At the LAK level, the Fe-Co-Ni compound FeCo$_2$Ni$_5$ (Pm) shows a net spin moment of 1.27 μB per atom.
According to DFT-PBE, the (0001) surface of Mn-Sn compound Mn$_3$Sn (P6$_3$/mmc) (slab thickness = 8.6 Å) has a net spin moment of 1.76 μB per atom.
At the DFT-PBEsol level, a (110) film of Fe-Pt compound FePt (thickness ~8 Å, Mo replacing the outermost Fe atoms) (remark: doubtful) shows a net spin moment of 0.46 μB per atom.
At the r2SCAN+rVV10 level, the (110) surface of EuB6 (Pm-3m) (8.8 Å film) shows a net spin moment of 0.95 μB per atom.
According to AM05, NiAs-type CrSb (P6$_3$/mmc) has a net spin moment of 1.38 μB per atom.
At the DFT-PBEsol level, manganese nickel aluminum silicide (MnNiAlSi) (F$\bar{4}$3m) shows a net spin moment of 0.06 μB per atom.
According to optB88-vdW, a bcc Fe(110) slab (slab thickness = 10.0 Å) has a net spin moment of 2.41 μB per atom.
At the DFT (LDA) level, a sheet of manganese zinc chloride (MnZnCl$_4$) shows a net spin moment of 0.83 μB per atom.